Computed values

Crystal & Case & Method & Remark & Result \\
\hline
amorphous In-Ga-Zn-O (In:Ga:Zn = 1:4:1) & O atom (bonded to 2 In and 2 Ga at 1.82 to 2.22 Å), no defects, quench #3 & r²SCAN with semicore states & such values missed their lab check; a learned potential made the glass & quadrupole coupling C_Q of ¹⁷O -2.18 MHz \\
melt-quenched amorphous InGaZnO4 (quench rate 270 K/ps) & O atom (bonded to 1 In and 2 Zn; 3.03 Å from the defect) at interstitial H (charge -1; as a hydroxyl; nearest metals In at 2.4 Å, In at 2.6 Å, Zn at 2.6 Å, Zn at 2.8 Å and Ga at 2.9 Å) & r2SCAN & such values missed their lab check; a learned potential made the glass; it may ionize in a larger cell; metals trap two of the electrons, and in HSE06 such forms are almost never as stable as charge +1; includes a lasting rearrangement of the glass & quadrupole coupling C_Q of ¹⁷O 5.05 MHz; field-gradient asymmetry η 0.45 \\
amorphous ternary oxide containing gallium and zinc in a mole ratio of 1 to 2 & O atom (bonded to 1 Ga and 3 Zn at 1.89 to 2.11 Å), no defects, quench #6 & LAK on r²SCAN geometries & such values missed their lab check; a learned potential made the glass & quadrupole coupling C_Q of ¹⁷O -2.16 MHz \\
amorphous In-Ga-Zn oxide (In:Ga:Zn = 1:3:2) & O atom (bonded to 1 In and 2 Ga; 3.61 Å from the defect) at interstitial H (charge +1; as a hydroxyl; nearest metals Zn at 2.2 Å, Zn at 2.4 Å, In at 2.6 Å, Zn at 2.6 Å and Ga at 2.9 Å) & r2SCAN & such values missed their lab check; a learned potential made the glass & quadrupole coupling C_Q of ¹⁷O 5.73 MHz; field-gradient asymmetry η 0.31 \\
amorphous In-Ga-Zn-O (In:Ga:Zn = 2:1:3) & O atom (bonded to 2 In and 1 Zn; 3.77 Å from the defect) at two interstitial H from a split H2 (charge 0; as one H on metal and a hydroxyl; the metals nearest to either H are Zn at 1.7 Å, Zn at 1.8 Å, Zn at 2.2 Å, In at 2.6 Å and In at 2.8 Å) & HSE06 on r²SCAN geometries & such values missed their lab check; a learned potential made the glass; the sign means little, as η is near 1 & quadrupole coupling C_Q of ¹⁷O 4.85 MHz \\
amorphous In-Ga-Zn-O (In:Ga:Zn = 1:2:1) & O atom (bonded to 2 In and 2 Zn; 3.04 Å from the defect) at an O vacancy with one H 3.5 Å away (charge -1; as H on metal; the missing O was bonded to 1 In and 2 Ga; the metals nearest to the vacant site are In at 1.5 Å, Ga at 1.7 Å, In at 2.6 Å, Ga at 2.9 Å and Ga at 3.2 Å) & r2SCAN & such values missed their lab check; a learned potential made the glass; metals trap two of the electrons, and in HSE06 such forms are almost never as stable as charge +1; the sign means little, as η is near 1 & quadrupole coupling C_Q of ¹⁷O 1.74 MHz; field-gradient asymmetry η 0.98 \\
amorphous Ga-Zn oxide (Ga:Zn = 5:1) & O atom (bonded to 3 Ga; 3.55 Å from the defect) at interstitial H (charge -1; as H on metal; nearest metals Ga at 1.6 Å, Ga at 2.3 Å, Ga at 2.6 Å, Ga at 3.0 Å and Ga at 3.2 Å) & r2SCAN & such values missed their lab check; a learned potential made the glass; usually not the lowest form at this charge & quadrupole coupling C_Q of ¹⁷O 4.86 MHz; field-gradient asymmetry η 0.26 \\
amorphous ternary oxide containing indium and zinc in a mole ratio of 1 to 1 & O atom (bonded to 2 In and 2 Zn; 3.27 Å from the defect) (the lower in coupling of 2 such) at an O vacancy with one H 4.2 Å away (charge +1; as H on metal; the missing O was bonded to 3 In and 1 Zn; the metals nearest to the vacant site are In at 2.0 Å, In at 2.3 Å, In at 2.5 Å, Zn at 2.6 Å and Zn at 2.6 Å) & HSE06 on r²SCAN geometries & such values missed their lab check; a learned potential made the glass; the sign means little, as η is near 1 & quadrupole coupling C_Q of ¹⁷O 1.83 MHz \\
amorphous In2O3 & O atom (bonded to 4 In; 3.89 Å from the defect) at an O vacancy holding one H (charge +1; as H on metal; the missing O was bonded to 4 In; nearest metals In at 1.9 Å, In at 2.2 Å, In at 2.2 Å, In at 2.7 Å and In at 3.4 Å) & LAK on r²SCAN geometries & such values missed their lab check; a learned potential made the glass & quadrupole coupling C_Q of ¹⁷O -2.52 MHz \\
amorphous In-Ga oxide (In:Ga = 1:5) & O atom (bonded to 1 In and 2 Ga; 2.59 Å from the defect) at an O vacancy holding two H (charge 0; as two H on metals; the missing O was bonded to 1 In and 2 Ga; nearest metals Ga at 1.6 Å, Ga at 2.1 Å, In at 2.4 Å, Ga at 3.2 Å and Ga at 3.6 Å) & HSE06 on r²SCAN geometries & such values missed their lab check; a learned potential made the glass & quadrupole coupling C_Q of ¹⁷O 4.52 MHz \\
amorphous In-Ga-Zn oxide (In:Ga:Zn = 1:1:2) & O atom (bonded to 1 In, 1 Ga and 2 Zn at 1.84 to 2.33 Å), defect-free, quenched sample 8 & LAK on r²SCAN geometries & such values missed their lab check; a learned potential made the glass; the sign means little, as η is near 1 & quadrupole coupling C_Q of ¹⁷O -3.20 MHz \\
amorphous ternary oxide containing indium and gallium in a mole ratio of 1 to 2 & O atom (bonded to 2 In and 1 Ga; 3.44 Å from the defect) at an O vacancy holding one H (charge -1; as H on metal; the missing O was bonded to 2 Ga; nearest metals Ga at 1.4 Å, Ga at 1.7 Å, Ga at 2.6 Å, In at 2.9 Å and In at 3.5 Å) & HSE06 on r²SCAN geometries & such values missed their lab check; a learned potential made the glass; metals trap two of the electrons, and in HSE06 such forms are almost never as stable as charge +1 & quadrupole coupling C_Q of ¹⁷O 3.81 MHz \\
amorphous In-Ga-Zn-O (In:Ga:Zn = 2:1:2) & O atom (bonded to 2 Ga and 1 Zn; 2.68 Å from the defect) at an O vacancy (charge 0; the missing O was bonded to 2 In and 1 Zn; nearest metals In at 1.7 Å, In at 1.9 Å, Zn at 2.0 Å, Zn at 2.9 Å and Ga at 3.6 Å) & LAK on r²SCAN geometries & such values missed their lab check; a learned potential made the glass & quadrupole coupling C_Q of ¹⁷O 5.85 MHz \\
amorphous ternary oxide containing gallium and zinc in a mole ratio of 1 to 5 & O atom (bonded to 1 Ga and 2 Zn at 1.83 to 2.01 Å), no defects, quench #5 & r²SCAN with semicore states & such values missed their lab check; a learned potential made the glass & quadrupole coupling C_Q of ¹⁷O 2.85 MHz \\
amorphous In-Ga-Zn oxide (In:Ga:Zn = 2:3:1) & O atom (bonded to 1 In and 2 Ga; 3.49 Å from the defect) at interstitial H (charge -1; as H on metal; nearest metals Ga at 1.6 Å, In at 1.9 Å, Ga at 2.9 Å, In at 3.3 Å and Ga at 3.4 Å) & r2SCAN & such values missed their lab check; a learned potential made the glass; usually not the lowest form at this charge; includes a lasting rearrangement of the glass & quadrupole coupling C_Q of ¹⁷O 2.76 MHz; field-gradient asymmetry η 0.63 \\
amorphous ternary oxide containing indium and zinc in a mole ratio of 5 to 1 & O atom (bonded to 3 In and 1 Zn; 2.68 Å from the defect) at interstitial H (charge +1; as a hydroxyl; nearest metals Zn at 2.5 Å, In at 2.6 Å, In at 2.7 Å, In at 2.9 Å and In at 3.1 Å) & HSE06 on r²SCAN geometries & such values missed their lab check; a learned potential made the glass & quadrupole coupling C_Q of ¹⁷O -1.32 MHz \\
amorphous ternary oxide containing indium and zinc in a mole ratio of 1 to 3 & O atom (bonded to 4 Zn; 2.90 Å from the defect) at an O vacancy (charge 0; the missing O was bonded to 1 In and 3 Zn; nearest metals Zn at 1.6 Å, Zn at 1.8 Å, Zn at 1.8 Å, In at 2.6 Å and Zn at 3.1 Å) & LAK on r²SCAN geometries & such values missed their lab check; a learned potential made the glass & quadrupole coupling C_Q of ¹⁷O 0.89 MHz \\
amorphous In-Ga-Zn oxide (In:Ga:Zn = 1:1:4) & O atom (bonded to 1 Ga and 3 Zn at 1.83 to 2.39 Å), defect-free, quenched sample 5 & r²SCAN with semicore states & such values missed their lab check; a learned potential made the glass; the sign means little, as η is near 1 & quadrupole coupling C_Q of ¹⁷O -3.58 MHz \\
amorphous ternary oxide containing gallium and zinc in a mole ratio of 2 to 1 & O atom (bonded to 2 Ga and 1 Zn; 2.71 Å from the defect) at interstitial H (charge -1; as H on metal; nearest metals Zn at 1.6 Å, Ga at 1.9 Å, Ga at 2.9 Å, Ga at 2.9 Å and Ga at 3.0 Å) & HSE06 on r²SCAN geometries & such values missed their lab check; a learned potential made the glass; usually not the lowest form at this charge & quadrupole coupling C_Q of ¹⁷O 6.08 MHz \\
amorphous Ga2O3 (a-Ga2O3) & O atom (bonded to 3 Ga at 1.84 to 2.00 Å) (the 2nd highest in coupling of 3 such), no defects, quench #6 & LAK on r²SCAN geometries & such values missed their lab check; a learned potential made the glass & quadrupole coupling C_Q of ¹⁷O 5.49 MHz \\
amorphous In-Ga-Zn-O (In:Ga:Zn = 5:1:6) & O atom (neighbours Ga at 1.92 Å (which has 5 O), Zn at 2.02 Å (4 O), In at 2.20 Å (4 O), In at 2.21 Å (6 O); 3.21 Å from the defect) at an O vacancy holding one H (charge -1; as H on metal; the missing O was bonded to 2 In and 2 Zn; nearest metals Zn at 1.8 Å, In at 1.9 Å, In at 1.9 Å, Zn at 2.5 Å and Zn at 3.1 Å) & r2SCAN & such values missed their lab check; a learned potential made the glass; the structure isn't a minimum in HSE06; metals trap two of the electrons, and in HSE06 such forms are almost never as stable as charge +1 & quadrupole coupling C_Q of ¹⁷O -1.74 MHz; field-gradient asymmetry η 0.16 \\
amorphous ternary oxide containing indium and gallium in a mole ratio of 1 to 1 & O atom (bonded to 1 In and 2 Ga; 3.56 Å from the defect) at interstitial H (charge +1; as a hydroxyl; nearest metals Ga at 2.4 Å, Ga at 2.4 Å, In at 2.8 Å, In at 2.9 Å and Ga at 3.0 Å) & r2SCAN & such values missed their lab check; a learned potential made the glass; includes a lasting rearrangement of the glass & quadrupole coupling C_Q of ¹⁷O 5.65 MHz; field-gradient asymmetry η 0.28 \\
amorphous ternary oxide containing indium and zinc in a mole ratio of 2 to 1 & O atom (bonded to 2 In and 1 Zn at 1.91 to 2.26 Å), no defects, quench #4 & LAK on r²SCAN geometries & such values missed their lab check; a learned potential made the glass & quadrupole coupling C_Q of ¹⁷O 3.21 MHz \\
amorphous In-Ga-Zn oxide (In:Ga:Zn = 4:1:1) & O atom (bonded to 1 In and 3 Zn at 1.99 to 2.22 Å), defect-free, quenched sample 5 & r²SCAN with semicore states & such values missed their lab check; a learned potential made the glass & quadrupole coupling C_Q of ¹⁷O -1.78 MHz \\
amorphous ternary oxide containing indium and zinc in a mole ratio of 1 to 2 & O atom (bonded to 2 In and 2 Zn; 2.79 Å from the defect) at an O vacancy with two H 4.3 Å away (charge 0; as two H on metals; the missing O was bonded to 4 In; the metals nearest to the vacant site are In at 2.2 Å, In at 2.7 Å, In at 2.7 Å, In at 2.9 Å and Zn at 3.0 Å) & LAK on r²SCAN geometries & such values missed their lab check; a learned potential made the glass; includes a lasting rearrangement of the glass & quadrupole coupling C_Q of ¹⁷O -1.61 MHz \\
amorphous In-Ga-Zn-O (In:Ga:Zn = 3:2:1) & O atom (bonded to 3 In; 2.94 Å from the defect) at an O vacancy (charge +2; the missing O was bonded to 4 In; nearest metals In at 2.4 Å, In at 2.4 Å, In at 2.6 Å, In at 2.7 Å and Ga at 3.3 Å) & LAK on r²SCAN geometries & such values missed their lab check; a learned potential made the glass; includes a lasting rearrangement of the glass & quadrupole coupling C_Q of ¹⁷O 5.00 MHz \\
amorphous ternary oxide containing indium and gallium in a mole ratio of 3 to 1 & O atom (bonded to 1 In and 2 Ga at 1.80 to 2.09 Å), no defects, quench #7 & LAK on r²SCAN geometries & such values missed their lab check; a learned potential made the glass & quadrupole coupling C_Q of ¹⁷O 3.60 MHz \\
amorphous In-Ga-Zn-O (In:Ga:Zn = 1:3:6) & O atom (bonded to 1 In and 3 Zn at 1.96 to 2.11 Å), no defects, quench #7 & r²SCAN with semicore states & such values missed their lab check; a learned potential made the glass & quadrupole coupling C_Q of ¹⁷O 1.16 MHz \\
amorphous In-Ga-Zn-O (In:Ga:Zn = 3:1:1) & O atom (bonded to 3 In; 2.67 Å from the defect) at an O vacancy holding one H (charge -1; as H on metal; the missing O was bonded to 4 In; nearest metals In at 2.1 Å, In at 2.1 Å, In at 2.5 Å, In at 2.6 Å and In at 2.8 Å) & LAK on r²SCAN geometries & such values missed their lab check; a learned potential made the glass; it may ionize in a larger cell; metals trap two of the electrons, and in HSE06 such forms are almost never as stable as charge +1 & quadrupole coupling C_Q of ¹⁷O 4.21 MHz \\
amorphous ternary oxide containing gallium and zinc in a mole ratio of 1 to 1 & O atom (bonded to 1 Ga and 3 Zn; 3.41 Å from the defect) at interstitial H (charge -1; as H on metal; nearest metals Zn at 1.7 Å, Zn at 1.7 Å, Zn at 3.2 Å, Ga at 3.3 Å and Ga at 3.3 Å) & LAK on r²SCAN geometries & such values missed their lab check; a learned potential made the glass; usually not the lowest form at this charge & quadrupole coupling C_Q of ¹⁷O -2.48 MHz \\
amorphous In-Ga-Zn-O (In:Ga:Zn = 3:1:2) & O atom (bonded to 3 In and 1 Zn; 3.66 Å from the defect) at interstitial H (charge +1; as a hydroxyl; nearest metals In at 2.5 Å, Ga at 2.5 Å, In at 2.6 Å, In at 2.7 Å and Zn at 2.8 Å) & HSE06 on r²SCAN geometries & such values missed their lab check; a learned potential made the glass; the sign means little, as η is near 1 & quadrupole coupling C_Q of ¹⁷O -2.18 MHz \\
amorphous In-Ga-Zn-O (In:Ga:Zn = 2:1:1) & O atom (bonded to 3 In at 2.08 to 2.16 Å), no defects, quench #8 & r²SCAN with semicore states & such values missed their lab check; a learned potential made the glass & quadrupole coupling C_Q of ¹⁷O -2.99 MHz \\